| Crystal | Method | Remark | Reaction energy (each species adsorbed separately) [eV] |
|---|---|---|---|
| CH2NH2* → CH2NH* + H* step on the Si-terminated RhSi(011) slab (MnP prototype, axes b < a < c) | r2SCAN+rVV10//rev-vdW-DF2 | not checked against measurements | 0.19 |